DFT results

DD-PBE0 on HSE06 geometries gives As replacing O (As_O) in wurtzite ZnO (charge +1, spin 1, about C1 symmetry, nucleus: Zn with 3 O at 1.93 to 1.94 Å and 1 As at 2.47 Å, 2.47 Å from the atom with the most spin) a quadrupole coupling eQVzz/h of ⁶⁷Zn of 40.4 MHz and a net spin on the atom (in its Voronoi cell) of 0.088 electrons.

DD-PBE0 on HSE06 geometries gives the F interstitial next to Al replacing Ga (Fᵢ–Al_Ga) in InGaZnO₄ (space group P2/m, monoclinic) (Ga and Zn ordered in rows, charge 0, spin 1/2, about C1 symmetry, nucleus: Zn with 5 O at 1.96 to 2.20 Å, 2.2 Å from the atom with the most spin) a quadrupole coupling eQVzz/h of ⁶⁷Zn of -8.04 MHz and a net spin on the atom (in its Voronoi cell) of -0.001 electrons.

DD-PBE0 on HSE06 geometries gives the F interstitial next to a substitutional Zn atom (Fᵢ–Zn_Si) in diamond cubic Si (space group Fd3̄m, cubic) (charge +1, spin 1, about Cs symmetry, nucleus: Zn with 1 F at 2.09 Å and 3 Si at 2.42 to 2.44 Å, part of the defect, 2.44 Å from the atom with the most spin) (remark: the ground state is unsure; not fully relaxed; sensitive to the k-mesh) a quadrupole coupling eQVzz/h of ⁶⁷Zn of 29.6 MHz and a net spin on the atom (in its Voronoi cell) of 0.200 electrons.

DD-PBE0 on HSE06 geometries predicts that Zn replacing Si (Zn_Si) in sinoite (Si₂N₂O) (charge 0, spin 1, about C1 symmetry, nucleus: Zn with 1 O at 1.82 Å and 3 N at 1.92 to 1.99 Å, part of the defect, 1.95 Å from the atom with the most spin) has a quadrupole coupling eQVzz/h of ⁶⁷Zn of 23.3 MHz and a net spin on the atom (in its Voronoi cell) of 0.027 electrons.